Computed values

HfO$_2$ (Pca2$_1$), H$_{i}$-Ta$_{Hf}$, charge -1, spin 1/2, about C1 symmetry, nucleus: Hf with 7 O at 2.06 to 2.25 Å, 3.67 Å from the atom with the most spin by hybrid DFT (HSE06) (remark: hardly checked against measurements for such a metal; the electron may be partly the host's own; the isotropic part lacks core polarization) → principal component of A(¹⁷⁷Hf) with the smallest absolute value 4.93 MHz, principal component of A(¹⁷⁷Hf) with the second-largest magnitude 5.06 MHz, ¹⁷⁷Hf principal hyperfine coupling constant (largest in magnitude) 6.14 MHz